Computed values

We ran a learned potential on ScHfN₂ (space group R-3m, no. 166) (pair: Hf Sc) and found that its lowest two-atom swap energy from a machine-learned potential (MLIP-relaxed cells, no DFT relaxation) is -0.03 eV and its ΔE of the lowest-energy other atomic arrangement vs. the reference crystal by machine-learning force field (minimal cells, or any cell if clearly more stable than the reference, MLFF-relaxed and not DFT-relaxed) is -9 meV per atom.
We ran r²SCAN+rVV10 on SrAs (space group P-62m, no. 189) and found that its net magnetization is 0.00 μB per atom.
We ran r²SCAN+rVV10 on C2Te (space group R-3m) and found that its mass per unit volume is 4.53 g/cm³, its cohesion energy is 5.93 eV/atom and its D(E_F) is 0.004 per eV per atom.
We ran PBEsol on the (001) surface of Y5GeS4 (space group I4/m) and found that its work function is 2.81 eV.
We ran HSEsol on Mg₂ZnS₃ (space group Cmc2₁, no. 36) and found that its atomic volume is 21.3 Å3/atom.
We ran r²SCAN+rVV10 on Ga2SbTe (space group P-3m1) and found that its mass per unit volume is 5.45 g/cm³ and its cohesion energy is 3.11 eV/atom.
When Cs₂BaIr(041) surface (space group Cmcm, no. 63) is calculated with r²SCAN+rVV10, the surface energy is 0.19 J/m².
When ordered Ta₀.₅Nb₀.₅N (space group P-6m2, no. 187) is calculated with phonons alone in PBEsol, at 300 K, with spin-orbit coupling, the ρ_ph(300 K) with SOC is 42.09 μΩ-cm and the electron mean free path λ at 300 K (with SOC) is 19.4 nm.